Calculated properties

InGaZnO4 with an amorphous structure, Zn atom (with a share of the trapped electrons; neighbours O at 2.02, 2.04 and 2.05 Å; nearest metal In at 2.52 Å; 3.48 Å from the defect) at interstitial H (charge -1; as a hydroxyl; nearest metals Zn at 2.6 Å, Ga at 2.7 Å, In at 2.7 Å, Zn at 2.8 Å and Ga at 2.8 Å) by HSE06 on r2SCAN geometries (remark: such values missed their lab check; a learned potential made the glass; metals trap two of the electrons, and in HSE06 such forms are almost never as stable as charge +1) -> quadrupole coupling C_Q of ⁶⁷Zn 29.9 MHz, field-gradient asymmetry η 0.52